NaBa4Cd3 [Pmmm, orthorhombic] by r2SCAN meta-GGA => formation energy per atom -0.25 eV atom⁻¹